amorphous ternary oxide containing indium and gallium in a mole ratio of 1 to 5, hydroxyl's O at interstitial H (charge -1; with two electrons trapped on metals) by r2SCAN (remark: such values missed their lab check; a learned potential made the glass; some sites may ionize in a larger cell; some sites aren't minima in HSE06; most sites include a lasting rearrangement of the glass; most sites are probably less stable than at charge +1) => average magnitude of C_Q = e²qQ/h for ¹⁷O over the 12 sites with a bonding environment of 1 In and 1 Ga 6.27 MHz, average magnitude of C_Q = e²qQ/h for ¹⁷O over the 3 sites with a bonding environment of 1 In and 2 Ga 6.34 MHz
supported 2-atom In cluster on adsorbate-free C54-TiSi$_{2}$(001), lowest-energy structure lying parallel to the surface by r2SCAN+rVV10 (remark: the thin slab distorts; the surface is metastable, as it has a lower form) => shortest In-In internuclear distance in the cluster 2.97 angstrom, min. distance to a surface silicon atom 2.68 angstrom, total Bader charge of the cluster 0.03 e, cluster net spin magnetic moment from Hirshfeld analysis 0.0 Bohr magnetons, adhesion energy relative to the free cluster frozen in its supported geometry (positive = bound) 4.21 eV
monoclinic zirconium dioxide (P2$_{1}$/c, No. 14), pair made of oxygen-site nitrogen and a fluorine interstitial defect, charge -1, spin 1/2, on the O site with 3 Zr at a mean 2.09 Å, about C1 symmetry, nucleus: O with 3 Zr at 2.05 to 2.11 Å, 2.45 Å from the atom with the most spin by PBEsol on HSE06 geometries (remark: this charge is never the stable one) => isotropic ¹⁷O HFCC -26.3 MHz, ¹⁷O anisotropic hfi parameter (A∥ − a)/2 -14.4 MHz, local spin population from Voronoi analysis 0.090 electrons
wurtzite ZnO with Na on 8.33% of the cation sites and Ga on 8.33% of the cation sites, stress-free, one quasi-random Zn40Na4Ga4O48 cell, lowest unconstrained path found for polarization reversal in 48 formula units by HSE06 on r2SCAN+rVV10 geometries (remark: not checked against measurements) => ΔE$_{sw}$ (switching barrier) 44.9 meV per formula unit
Tl-substituted ZnO (P63mc, Zn-site dopant fraction 6.25%, dopant concentration 2.6×10²¹ cm⁻³), periodically repeated neutral dopants, lattice constants fixed at the undoped r2SCAN values, no SOC by r2SCAN (remark: the same calculation in HSE06 missed its lab check) => band-filling shift of the absorption edge for as many electrons in the rigid bands of the dopant-free host 1.998 eV, rigid-band electron optical effective mass of the undoped host at equal carrier density 0.584 m_0, unscreened ħω_p (undoped host, rigid bands, same electron concentration) 2.50 eV
gaseous W(C2Me2)(CO)5⁺, doublet, cation of: (2-butyne)pentacarbonyltungsten by ωB97X-D3(BJ) => ZPVE 3.482 eV
amorphous SiO2 with 2.1 OSiMe3 and 2.1 OH per nm², surface Si atom (bonded to O and 2 C, and to O of the adsorbate; 1.3 Å below the adsorbate-free surface's top heavy atom) beside reacted O2 (turned into CH3O2 (with CH3 from the slab, on Si)), coverage 0.69 per nm² by PBEsol ΔSCF on r2SCAN+rVV10 geometries (remark: its lab check passed, but had no case like this; one small patch, and a learned potential made the glass; the surface is metastable, as it has a lower form; other products may be lower) => E$_{B}$(Si 2p3/2) (adsorbate-free surface E$_{vac}$ = 0, calibrated to one experimental line) 106.28 eV, Si 2p3/2 CLS relative to the substrate component -1.84 eV
fluorinated wurtzite ZnO(10$\bar{1}$0) (F coverage 11.9 nm⁻²), surface Zn atom (bonded to 3 F and O, and to O of the adsorbate; 1.3 Å below the adsorbate-free surface's top heavy atom) beside intact adsorbed acetic acid, adsorption density 0.75 nm⁻² by r2SCAN ΔSCF on r2SCAN+rVV10 geometries (remark: its lab check passed, but had no case like this; the surface is metastable, as it has a lower form; its calibration, in a metal, may not carry over) => E$_{B}$(Zn 2p3/2) (adsorbate-free surface E$_{vac}$ = 0, calibrated to one experimental line) 1028.39 eV
gas-phase dissociative electron attachment e⁻ + Y(NEtMe)2(OH) → Y(NEtMe)2⁻ + OH by r2SCAN-D4//ωB97X-D3(BJ) (remark: not checked against measurements) => reaction threshold energy from thermochemistry at 0 K 4.69 eV
isolated Co adatom at a close-packed step edge of Rh(100) by r2SCAN+rVV10 (remark: this method missed its lab check on metal adatoms; the program warned about an electronic state; the slab's magnetism may be an artefact) => E$_{ads}$ at the step foot (vs. free atom, negative = bound) -4.849 eV
4H-silicon carbide (P6$_{3}$mc, No. 186), zinc interstitial defect, 4H host, defect charge +2 by PBEsol (partly with r2SCAN force constants) + T-matrix (remark: not checked against measurements; the defect's scattering is probably a little low; a charged defect's resonance can depend on the cell's size) => frequency of the lowest phonon-scattering resonance, sharp or broad, determined from scattering phase shifts 5.2 THz
amorphous 4:1:1 indium-gallium-zinc oxide, O atom (bonded to 1 In, 1 Ga and 1 Zn; 2.80 Å from the defect) at an O vacancy holding two H (charge 0; as two H on metals; the missing O was bonded to 3 In; nearest metals In at 2.1 Å, In at 2.2 Å, In at 2.2 Å, In at 3.0 Å and In at 3.4 Å) by r2SCAN (remark: not checked against measurements; a learned potential made the glass; with the core hole its sign may differ) => initial-state O 1s core-level binding energy shift relative to the O average in the defect-free film 0.21 eV, initial-state chemical shift of the O 1s XPS binding energy from the same atom's defect-free value 0.08 eV
acetylacetonate loss Ir(acac)(CO)$_{2}$* → Ir(CO)$_{2}$* + acac* over Ir(211) carrying a preadsorbed Al layer of 4.4 per nm², 1.82 nm² cell, acac: acetylacetonate by optB88-vdW//rev-vdW-DF2 (remark: the same calculation in rev-vdW-DF2 missed its lab check on clean surfaces' barriers; an adsorbed state may be short-lived; no saddle, as the path falls straight to the products) => forward barrier on the proposed reaction coordinate, measured from the adsorbed reactant 0.10 eV
near-interfacial V_O in model 2 of an amorphous HfO$_{2}$/SiO$_{2}$ bilayer, both layers amorphous, 1.2 Å into the amorphous SiO2 from interface 1, total charge 0, reaction: Si-Si + H2 → Si-H + H-Si by HSE06 (remark: one path at one site in one model; an end point may not be fully relaxed; may include a change elsewhere in the stack; the path dips below its end; the products have a lower arrangement; not checked against measurements) => backward barrier 2.00 eV, energy change of the reaction (products minus reactants) 0.52 eV
amorphous 10:1:1 indium-gallium-zinc oxide, In atom (with a share of the trapped electrons; neighbours O at 2.07, 2.15 and 2.34 Å; H at 2.00 Å; nearest metal In at 2.92 Å; 1.66 Å from the defect) at an O vacancy with one H 2.1 Å away (charge -1; as H on metal; the missing O was bonded to 3 In and 1 Zn; the metals nearest to the vacant site are In at 1.6 Å, In at 1.8 Å, Zn at 2.4 Å, In at 2.8 Å and In at 3.5 Å) by HSE06 ΔSCF on r2SCAN geometries (remark: not checked against measurements; a learned potential made the glass; it may ionize in a larger cell; metals trap two of the electrons, and in HSE06 such forms are almost never as stable as charge +1; without the cell's charged background, about 0.2 eV higher per unit of positive charge) => In 3d binding energy relative to the average for indium in the defect-free film -0.45 eV
single Ca atom on free-standing ML 1T-TiS$_{2}$ with a top-bottom S vacancy pair at the shortest possible separation, adatom at its binding site by r2SCAN+rVV10 (remark: the spin state depends on the k-mesh) => local magnetic moment on the Ca atom from Hirshfeld partitioning 0.01 Bohr magnetons, M$_{tot}$ 4 Bohr magnetons